Computed values

Within r²SCAN, an H atom (neighbours Zn at 1.70 Å (which has 4 O), In at 2.02 Å (5 O); nearest O at 2.28 and 2.49 Å) with the most spin in its sphere at interstitial H (charge 0; as H on metal; nearest metals Zn at 1.7 Å, In at 2.0 Å, Zn at 2.8 Å, Zn at 2.9 Å and Zn at 3.0 Å) in amorphous 2:1:3 indium-gallium-zinc oxide (remark: a learned potential made the glass; the structure isn't a minimum in HSE06; this form is never the stable one in HSE06) is found to have a net s spin on the atom (in its PAW sphere) of 0.177 electrons. A Ga atom (neighbours O at 1.84, 1.85, 1.86 and 1.90 Å; nearest metal Ga at 3.13 Å; 3.4 Å from the defect) at interstitial H (charge 0; as a hydroxyl; nearest metals Ga at 2.1 Å, Ga at 2.4 Å, Zn at 2.4 Å, Ga at 2.6 Å and Ga at 3.3 Å) in amorphous 1:4:1 indium-gallium-zinc oxide was studied in r²SCAN (remark: a learned potential made the glass; it may ionize in a larger cell; this form is never the stable one in HSE06), where its net s spin on the atom (in its PAW sphere) equals 0.002 electrons, its net p spin on the atom (in its PAW sphere) equals 0.000 electrons and its net d spin on the atom (in its PAW sphere) equals 0.000 electrons. An In atom (neighbours O at 2.04, 2.09, 2.10, 2.19 and 2.28 Å; nearest metal Ga at 3.10 Å; 5.02 Å from the defect) at an O vacancy holding one H (charge 0; as H on metal; the missing O was bonded to 3 Ga; nearest metals Ga at 1.8 Å, Ga at 1.8 Å, Ga at 2.0 Å, Ga at 3.5 Å and Zn at 3.5 Å) in amorphous In-Ga-Zn oxide (In:Ga:Zn = 1:3:2) was studied in HSE06 on r2SCAN geometries (remark: a learned potential made the glass; it may ionize in a larger cell; this form is never the stable one in HSE06), where its net s spin on the atom (in its PAW sphere) equals 0.006 electrons, its net p spin on the atom (in its PAW sphere) equals 0.003 electrons and its net d spin on the atom (in its PAW sphere) equals 0.001 electrons. Within r²SCAN, a Ga atom (neighbours O at 1.85, 1.87, 1.93 and 1.95 Å; H at 1.77 Å; nearest metal Ga at 3.02 Å; 1.77 Å from the defect) at interstitial H (charge 0; as H on metal; nearest metals Ga at 1.8 Å, Ga at 1.9 Å, Ga at 2.4 Å, Ga at 2.9 Å and Ga at 3.0 Å) in amorphous Ga₂O₃ (remark: a learned potential made the glass; the structure isn't a minimum in HSE06; this form is never the stable one in HSE06) is found to have a net s spin on the atom (in its PAW sphere) of 0.009 electrons, a net p spin on the atom (in its PAW sphere) of 0.024 electrons and a net d spin on the atom (in its PAW sphere) of 0.029 electrons. Within HSE06 on r2SCAN geometries, a Ga atom (neighbours O at 1.82, 1.84 and 1.88 Å; nearest metal Ga at 2.72 Å; 2.82 Å from the defect) with the most spin in its sphere at an O vacancy holding one H (charge 0; as H on metal; the missing O was bonded to 1 Ga and 3 Zn; nearest metals Ga at 1.8 Å, Zn at 1.9 Å, Zn at 2.4 Å, Zn at 2.7 Å and Ga at 2.9 Å) in amorphous 1:3:6 indium-gallium-zinc oxide (remark: a learned potential made the glass; it may ionize in a larger cell; this form is never the stable one in HSE06) is found to have a net s spin on the atom (in its PAW sphere) of 0.071 electrons, a net p spin on the atom (in its PAW sphere) of 0.071 electrons and a net d spin on the atom (in its PAW sphere) of 0.018 electrons. An H atom (neighbours Zn at 1.73 Å (which has 4 O), Zn at 2.00 Å (4 O); nearest O at 2.56 and 2.62 Å) with the most spin in its sphere at interstitial H (charge 0; as H on metal; nearest metals Zn at 1.7 Å, Zn at 2.0 Å, Ga at 3.0 Å, Ga at 3.1 Å and Ga at 3.1 Å) in amorphous ternary oxide containing gallium and zinc in a mole ratio of 1 to 1 was studied in r²SCAN (remark: a learned potential made the glass; this form is never the stable one in HSE06), where its net s spin on the atom (in its PAW sphere) equals 0.201 electrons. A Ga atom (neighbours O at 1.80, 1.81 and 1.90 Å; nearest metal Ga at 3.03 Å; 1.95 Å from the defect) with the most spin in its sphere at an O vacancy (charge +1; the missing O was bonded to 2 In and 1 Ga; nearest metals Ga at 2.0 Å, In at 2.3 Å, In at 2.4 Å, Ga at 2.9 Å and In at 3.5 Å) in amorphous In-Ga oxide (In:Ga = 3:1) was studied in HSE06 on r2SCAN geometries (remark: a learned potential made the glass; it may ionize in a larger cell; this form is never the stable one in HSE06), where its net s spin on the atom (in its PAW sphere) equals 0.061 electrons, its net p spin on the atom (in its PAW sphere) equals 0.060 electrons and its net d spin on the atom (in its PAW sphere) equals 0.007 electrons. An O atom (neighbours Ga at 1.94 Å (which has 6 O), Zn at 1.99 Å (5 O), In at 2.05 Å (3 O), Zn at 2.33 Å (5 O); 3.69 Å from the defect) at an O vacancy (charge +1; the missing O was bonded to 1 In, 2 Ga and 1 Zn; nearest metals In at 1.8 Å, Ga at 2.1 Å, Zn at 2.1 Å, Ga at 2.2 Å and In at 3.8 Å) in amorphous 3:1:2 indium-gallium-zinc oxide was studied in LAK on r2SCAN geometries (remark: a learned potential made the glass; it may ionize in a larger cell; this form is never the stable one in HSE06), where its net s spin on the atom (in its PAW sphere) equals 0.003 electrons and its net p spin on the atom (in its PAW sphere) equals 0.038 electrons. An In atom (neighbours O at 2.02, 2.07, 2.14, 2.18 and 2.28 Å; nearest metal Zn at 3.03 Å; 2.74 Å from the defect) at an O vacancy holding one H (charge 0; as H on metal; the missing O was bonded to 2 In and 1 Ga; nearest metals Ga at 2.1 Å, Ga at 2.3 Å, In at 2.5 Å, In at 2.7 Å and In at 3.4 Å) in amorphous InGaZnO₄ was studied in HSE06 on r2SCAN geometries (remark: a learned potential made the glass; it may ionize in a larger cell; this form is never the stable one in HSE06), where its net s spin on the atom (in its PAW sphere) equals 0.007 electrons, its net p spin on the atom (in its PAW sphere) equals 0.003 electrons and its net d spin on the atom (in its PAW sphere) equals 0.001 electrons. Within r²SCAN, an In atom (neighbours O at 2.14, 2.15, 2.16, 2.17, 2.21 and 2.27 Å; nearest metal Zn at 3.20 Å; 4.55 Å from the defect) at an O vacancy (charge +1; the missing O was bonded to 2 In and 2 Zn; nearest metals In at 1.9 Å, Zn at 2.2 Å, In at 2.3 Å, Zn at 2.6 Å and In at 3.4 Å) in amorphous In-Ga-Zn oxide (In:Ga:Zn = 4:2:3) (remark: a learned potential made the glass; this form is never the stable one in HSE06) is found to have a net s spin on the atom (in its PAW sphere) of 0.001 electrons, a net p spin on the atom (in its PAW sphere) of 0.001 electrons and a net d spin on the atom (in its PAW sphere) of 0.001 electrons. An O atom (neighbours Zn at 1.96 Å (which has 4 O), In at 2.14 Å (5 O), In at 2.20 Å (5 O), In at 2.30 Å (4 O); 4.06 Å from the defect) at an O vacancy (charge +1; the missing O was bonded to 3 In; nearest metals In at 2.3 Å, In at 2.4 Å, In at 2.8 Å, In at 3.0 Å and In at 3.2 Å) in amorphous In-Zn oxide (In:Zn = 5:1) was studied in LAK on r2SCAN geometries (remark: a learned potential made the glass; it may ionize in a larger cell; this form is never the stable one in HSE06), where its net s spin on the atom (in its PAW sphere) equals 0.007 electrons and its net p spin on the atom (in its PAW sphere) equals 0.040 electrons. A Ga atom (neighbours O at 1.88, 1.92, 2.00, 2.01 and 2.02 Å; nearest metal Ga at 2.85 Å; 4.24 Å from the defect) at an O vacancy (charge +1; the missing O was bonded to 3 Ga; nearest metals Ga at 1.6 Å, Ga at 2.7 Å, Ga at 2.8 Å, Ga at 3.1 Å and Ga at 3.4 Å) in amorphous ternary oxide containing gallium and zinc in a mole ratio of 5 to 1 was studied in LAK on r2SCAN geometries (remark: a learned potential made the glass; this form is never the stable one in HSE06), where its net s spin on the atom (in its PAW sphere) equals 0.004 electrons, its net p spin on the atom (in its PAW sphere) equals 0.003 electrons and its net d spin on the atom (in its PAW sphere) equals 0.001 electrons. Within LAK on r2SCAN geometries, a Zn atom (neighbours O at 1.90, 1.97 and 2.02 Å; nearest metal Zn at 2.73 Å; 1.57 Å from the defect) with the most spin in its sphere at an O vacancy (charge +1; the missing O was bonded to 1 In and 3 Zn; nearest metals Zn at 1.6 Å, Zn at 1.9 Å, In at 2.5 Å, Zn at 3.2 Å and Zn at 3.5 Å) in amorphous 2:1:2 indium-gallium-zinc oxide (remark: a learned potential made the glass; this form is never the stable one in HSE06) is found to have a net s spin on the atom (in its PAW sphere) of 0.074 electrons, a net p spin on the atom (in its PAW sphere) of 0.071 electrons and a net d spin on the atom (in its PAW sphere) of -0.005 electrons. Within HSE06 on r2SCAN geometries, an H atom (neighbours Zn at 1.82 Å (which has 2 O), Zn at 1.83 Å (3 O), Zn at 1.86 Å (3 O); nearest O at 2.83 and 2.91 Å) at an O vacancy holding one H (charge 0; as H on metal; the missing O was bonded to 4 Zn; nearest metals Zn at 1.8 Å, Zn at 1.8 Å, Zn at 2.2 Å, Zn at 2.7 Å and Zn at 3.3 Å) in amorphous Ga-Zn oxide (Ga:Zn = 1:5) (remark: a learned potential made the glass; it may ionize in a larger cell; this form is never the stable one in HSE06) is found to have a net s spin on the atom (in its PAW sphere) of 0.003 electrons. Within HSE06 on r2SCAN geometries, an H atom (neighbours Ga at 1.63 Å (which has 4 O), Zn at 1.66 Å (3 O); nearest O at 2.55 and 2.62 Å) at an O vacancy holding one H (charge 0; as H on metal; the missing O was bonded to 2 Ga and 1 Zn; nearest metals Zn at 1.8 Å, Ga at 1.8 Å, Ga at 2.4 Å, Ga at 3.0 Å and Ga at 3.3 Å) in amorphous Ga-Zn oxide (Ga:Zn = 2:1) (remark: a learned potential made the glass; this form is never the stable one in HSE06) is found to have a net s spin on the atom (in its PAW sphere) of 0.001 electrons. Within LAK on r2SCAN geometries, a Zn atom (neighbours O at 1.97, 2.01, 2.02 and 2.03 Å; H at 1.74 Å; nearest metal Zn at 2.86 Å; 1.74 Å from the defect) at interstitial H (charge 0; as H on metal; nearest metals Zn at 1.7 Å, Zn at 1.8 Å, Zn at 2.5 Å, Zn at 2.8 Å and Zn at 2.8 Å) in amorphous ternary oxide containing indium and zinc in a mole ratio of 1 to 3 (remark: a learned potential made the glass; the structure isn't a minimum in HSE06; this form is never the stable one in HSE06) is found to have a net s spin on the atom (in its PAW sphere) of -0.011 electrons, a net p spin on the atom (in its PAW sphere) of 0.000 electrons and a net d spin on the atom (in its PAW sphere) of 0.076 electrons. Within r²SCAN, an In atom (neighbours O at 2.02, 2.12, 2.14 and 2.39 Å; nearest metal Zn at 2.93 Å; 1.66 Å from the defect) with the most spin in its sphere at an O vacancy (charge +1; the missing O was bonded to 2 In and 2 Zn; nearest metals In at 1.7 Å, In at 2.1 Å, Zn at 2.4 Å, Zn at 2.7 Å and Zn at 2.9 Å) in amorphous In-Ga-Zn oxide (In:Ga:Zn = 5:1:6) (remark: a learned potential made the glass; it may ionize in a larger cell; this form is never the stable one in HSE06) is found to have a net s spin on the atom (in its PAW sphere) of 0.101 electrons, a net p spin on the atom (in its PAW sphere) of 0.072 electrons and a net d spin on the atom (in its PAW sphere) of 0.005 electrons. A Zn atom (neighbours O at 1.95, 2.01, 2.03 and 2.15 Å; nearest metal Zn at 2.79 Å; 3.93 Å from the defect) at interstitial H (charge 0; as H on metal; nearest metals Zn at 1.7 Å, Zn at 1.7 Å, Zn at 2.4 Å, Zn at 2.7 Å and Zn at 2.8 Å) in amorphous ternary oxide containing indium and zinc in a mole ratio of 1 to 5 was studied in HSE06 on r2SCAN geometries (remark: a learned potential made the glass; this form is never the stable one in HSE06), where its net s spin on the atom (in its PAW sphere) equals -0.002 electrons, its net p spin on the atom (in its PAW sphere) equals 0.001 electrons and its net d spin on the atom (in its PAW sphere) equals 0.005 electrons. Within r²SCAN, an O atom (neighbours Zn at 1.86 Å (which has 4 O), Zn at 1.95 Å (4 O), In at 2.19 Å (6 O); 2.4 Å from the defect) at interstitial H (charge 0; as H on metal; nearest metals Zn at 1.7 Å, In at 2.1 Å, Zn at 3.0 Å, Zn at 3.3 Å and In at 3.4 Å) in amorphous In-Zn oxide (In:Zn = 2:1) (remark: a learned potential made the glass; the structure isn't a minimum in HSE06; this form is never the stable one in HSE06) is found to have a net s spin on the atom (in its PAW sphere) of 0.005 electrons and a net p spin on the atom (in its PAW sphere) of 0.152 electrons. Within LAK on r2SCAN geometries, an In atom (neighbours O at 2.02, 2.07, 2.09, 2.13 and 2.21 Å; nearest metal In at 3.08 Å; 5.3 Å from the defect) at an O vacancy (charge +1; the missing O was bonded to 2 In and 2 Ga; nearest metals Ga at 1.8 Å, Ga at 1.9 Å, In at 2.6 Å, In at 2.9 Å and Ga at 3.4 Å) in amorphous ternary oxide containing indium and gallium in a mole ratio of 2 to 1 (remark: a learned potential made the glass; this form is never the stable one in HSE06) is found to have a net s spin on the atom (in its PAW sphere) of 0.002 electrons, a net p spin on the atom (in its PAW sphere) of 0.003 electrons and a net d spin on the atom (in its PAW sphere) of 0.001 electrons. A Zn atom (neighbours O at 1.94, 1.95 and 1.99 Å; nearest metal Ga at 2.94 Å; 1.75 Å from the defect) with the most spin in its sphere at an O vacancy (charge +1; the missing O was bonded to 1 In and 2 Zn; nearest metals Zn at 1.7 Å, Zn at 2.2 Å, In at 2.2 Å, Zn at 2.8 Å and In at 3.2 Å) in amorphous 1:1:2 indium-gallium-zinc oxide was studied in r²SCAN (remark: a learned potential made the glass; it may ionize in a larger cell; this form is never the stable one in HSE06), where its net s spin on the atom (in its PAW sphere) equals 0.062 electrons, its net p spin on the atom (in its PAW sphere) equals 0.046 electrons and its net d spin on the atom (in its PAW sphere) equals 0.001 electrons. A Ga atom (neighbours O at 1.90, 1.92 and 1.92 Å; nearest metal Ga at 3.11 Å; 1.74 Å from the defect) with the most spin in its sphere at an O vacancy (charge +1; the missing O was bonded to 3 Ga; nearest metals Ga at 1.7 Å, Ga at 2.7 Å, Ga at 2.7 Å, Ga at 3.2 Å and Ga at 3.3 Å) in amorphous ternary oxide containing indium and gallium in a mole ratio of 1 to 5 was studied in HSE06 on r2SCAN geometries (remark: a learned potential made the glass; this form is never the stable one in HSE06), where its net s spin on the atom (in its PAW sphere) equals 0.211 electrons, its net p spin on the atom (in its PAW sphere) equals 0.116 electrons and its net d spin on the atom (in its PAW sphere) equals 0.005 electrons. A Ga atom (neighbours O at 1.80, 1.85 and 1.85 Å; nearest metal In at 3.02 Å; 1.98 Å from the defect) at an O vacancy (charge +1; the missing O was bonded to 3 In and 1 Ga; nearest metals In at 1.9 Å, Ga at 2.0 Å, In at 2.7 Å, In at 2.7 Å and In at 3.6 Å) in amorphous 3:1:1 indium-gallium-zinc oxide was studied in r²SCAN (remark: a learned potential made the glass; this form is never the stable one in HSE06), where its net s spin on the atom (in its PAW sphere) equals 0.024 electrons, its net p spin on the atom (in its PAW sphere) equals 0.045 electrons and its net d spin on the atom (in its PAW sphere) equals 0.014 electrons. An In atom (neighbours O at 2.11, 2.16, 2.19, 2.20, 2.26 and 2.37 Å; nearest metal Zn at 2.92 Å; 5.16 Å from the defect) at an O vacancy (charge +1; the missing O was bonded to 2 In and 2 Zn; nearest metals Zn at 1.9 Å, In at 2.0 Å, In at 2.1 Å, Zn at 2.3 Å and Zn at 3.1 Å) in amorphous ternary oxide containing indium and zinc in a mole ratio of 1 to 1 was studied in r²SCAN (remark: a learned potential made the glass; it may ionize in a larger cell; this form is never the stable one in HSE06), where its net s spin on the atom (in its PAW sphere) equals 0.003 electrons, its net p spin on the atom (in its PAW sphere) equals 0.001 electrons and its net d spin on the atom (in its PAW sphere) equals 0.000 electrons.